At the r²SCAN level, O_i in a-In-Ga-Zn-O (In:Ga:Zn = 4:1:1) (charge -1, with O bonded to Zn at 2.03 Å, Ga at 2.07 Å, In at 2.15 Å) (remark: a learned potential made the glass) shows an atoms-in-molecules (AIM) charge on that oxygen atom of -0.96 e.